Computed values

Q: What does transition-state theory on r2SCAN+rVV10 (no better than guessing on published processes) give for the initial uptake of MoCl5 after the inhibitor acetic acid (100 Pa; a full layer wherever it stays) on TiN(100) (bare) versus OH-terminated a-SiO2 at 4.1 per nm² (precursor pressure at the surface 10 Pa) (remark: this method missed its lab check on sticking probabilities; first steps on ideal surfaces, not a film's selectivity; one patch of a glass that a learned potential made; the limits are for a further step that takes 1 s or no time; the slab has a lower form; this approach missed its lab check on selectivity; uptake on TiN(100) is rough)?
A: The lower bound on log10 of the TiN(100):SiO2 uptake-rate ratio at 250 °C is 11.1 and the upper limit of lg(R_TiN(100)/R_SiO2) at T = 250 °C is 17.7.